With PBEsol ΔSCF on r²SCAN+rVV10 geometries, we obtain for an N atom (in C7H11NZr; bonded to 2 C and Zr; accepting an H bond from O) of the adsorbed product of the step O-H* + O-Zr(C5H5)(NMe2)2* → (O)2Zr(C5H5)(NMe2)* + HNMe2 (earlier: ZrCp(NMe2)3 binds at O-H and loses NMe2 as HNMe2) on amorphous SiO2 with 4.1 OH groups/nm² (surface concentration Γ = 0.69 nm⁻²) (remark: its lab check passed, but had no case like this; one small patch, and a learned potential made the glass; the surface is metastable, as it has a lower form; the product may have lower forms) a binding energy Eb of the nitrogen 1s level with respect to the vacuum level of the surface without adsorbates (calibrated to one measured line) of 404.01 eV.

With HSE06 on r²SCAN geometries, we obtain for an ordered alloy with Cd on 1 of 8 Al sites in AlN in P63mc (wurtzite structure, neutral Al7CdN8 cell of symmetry P3m1, in shear on (10-10) along [-12-10], other stresses relaxed) (remark: not checked against measurements; earlier instabilities weren't tested) an ideal shear strength (estimated at the r2SCAN peak strain) of 15.6 GPa.

With r²SCAN+rVV10//rev-vdW-DF2, we obtain for NH3* + Cl* → NH2* + HCl* on Mo(110) (8.9 Cl/nm² precoverage) (A = 1.12 nm²) (remark: the same calculation in rev-vdW-DF2 missed its lab check on clean surfaces' barriers; the barrier may be too high, as the path starts above the reactants' lowest state; the layer rearranges into a higher form than its reference, and a lower one may exist) an Ea of the reverse step, with the products adsorbed apart as the reference of 0.24 eV.

With r²SCAN-D4//ωB97X-D3(BJ), we obtain for the reaction ZnHCl(g) + e⁻ → ZnCl⁺(g) + H(g) + 2e⁻ (remark: not checked against measurements) a thermochemical threshold at 0 K of 12.47 eV.

Calculations on Al/Rh-terminated RhAl(110) with one Al atom 4.3 Å below the surface replaced by P with RPBE on rescaled rev-vdW-DF2 geometries (remark: the same calculation in rev-vdW-DF2 missed its lab check on pure metals) yield an E_subst for P replacing Al, with μ(P) = E(PH3, gas) − (3/2)E(H2, gas) and μ(Al) = E(solid Al) per atom of 2.24 eV.

With rev-vdW-DF2, we obtain for SiBr3I* → SiBr2I* + Br* on the Si-terminated TaSi2(10-12) surface (remark: this method missed its lab check) an energy barrier for the surface reaction from the adsorbed initial state of 0.38 eV and an ETS relative to the gas-phase reactant of -0.20 eV.

Calculations on a shorted capacitor of polar (Pca21) ZrO2 (001) between Pt(111) electrodes (8 cation planes thick, fcc Pt strained to fit the film, abrupt single-domain model, polarization counted from cubic fluorite, at the interface that the polarization points toward) with r²SCAN+rVV10 (remark: not checked against measurements; the electrode is strained by up to 5.3%; an electrode reconstructed) yield a distance between the film's outermost cation plane and the first electrode plane of 2.36 angstrom, a buckling Δz of the first electrode plane of 0.07 angstrom, a Bader charge per unit area of the electrode half nearer the interface of -2.66 e/nm², a mean Bader charge on the outermost oxygen atoms of the film of -1.18 e and a signed distance from the film's outermost cation plane to its outermost oxygen atom (outward positive) of 0.24 angstrom.

With CCSD(T)//PBE0-D3(BJ), we obtain for the gas-phase reaction PbI4 → PbI3 + I a bond strength as the dissociation enthalpy at T = 298 K of 149.8 kJ mol⁻¹.

With r²SCAN+rVV10, we obtain for ZnO in the NaCl (B1) structure containing 33.3% calcium on the metal sites (zero stress, one Zn32Ca16O48 special quasirandom structure (SQS)) (remark: this method missed its lab check) a total energy relative to the wurtzite structure of 4.5 meV per formula unit.

With HSE06 hybrid DFT, we obtain for fluorine substituting for oxygen in amorphous indium gallium zinc oxide (In:Ga:Zn = 1:1:2) (site: O, original neighbors: Zn 1.94 Å, Zn 2.00 Å, In 2.12 Å, Ga 2.14 Å, Fermi level: CBM, reference states: ½F2 and ½O2) (remark: a learned potential made the glass; not checked against measurements; one site in one model; includes a lasting rearrangement of the glass) a formation energy at charge +1 of -0.51 eV.

Calculations on the initial uptake of tricarbonyl(trimethylenemethane)ruthenium after the inhibitor butyl(dimethylamino)dimethylsilane (100 Pa; a layer with a one-molecule gap in each cell wherever it stays) on bare TiN(100) versus amorphous SiO2 with 4.1 OH per nm² (precursor at 10 Pa) with transition-state theory on optB88-vdW//r²SCAN+rVV10 (no better than guessing on published processes) (remark: r2SCAN+rVV10 missed its lab check on sticking probabilities; first steps on ideal surfaces, not a film's selectivity; one patch of a glass that a learned potential made; the limits are for a further step that takes 1 s or no time; the reference surface relaxed to a lower form; the slab has a lower form; this approach missed its lab check on selectivity; uptake on SiO2 is rough) yield a lower limit of log10 of the uptake rate on TiN(100) over that on SiO2 at 150 °C of 8.3, a lower limit of log10 of the uptake rate on TiN(100) over that on SiO2 at 250 °C of 4.3, a lower limit of log10 of the uptake rate on TiN(100) over that on SiO2 at 350 °C of 1.7, an upper bound of the log10 uptake-rate ratio of TiN(100) to SiO2 at 150 °C of 10.1, an upper bound of the log10 uptake-rate ratio of TiN(100) to SiO2 at 250 °C of 10.6 and an upper bound of the log10 uptake-rate ratio of TiN(100) to SiO2 at 350 °C of 10.8.

Calculations on adsorbed OH on Rh(111) with r²SCAN+rVV10//rev-vdW-DF2 (remark: the same calculation in rev-vdW-DF2 missed its lab check; the slab's lower magnetic state isn't used) yield a formation energy with H2O(g) and H2(g) as reference states of -0.18 eV.